First-principles data

DFT-r2SCAN run on Si (space group No. 227), W dopant at an Si lattice site, 1/2⟨110⟩{001} Lomer edge dislocation,, Burgers vector 1/2⟨110⟩, line along ⟨110⟩, glide plane (001), core structure: 5/7 ring, one defect per 15.4 Å of line (remark: the crystal between the cell's cores is strongly sheared) finished: distance from W to its nearest atom (in the bulk, charge 0) = 2.44 Å, Löwdin charge of W (in the bulk, charge 0) = 0.45 e, Hirshfeld moment of W (in the bulk, charge 0) = 1.46 μB, relaxation volume (in the bulk, charge 0) = 6.2 Å³